Computed values

Q: What does LDA give for orthorhombic In5N2P2As (Imm2)?
A: The atomic volume is 21.0 Å^3/atom.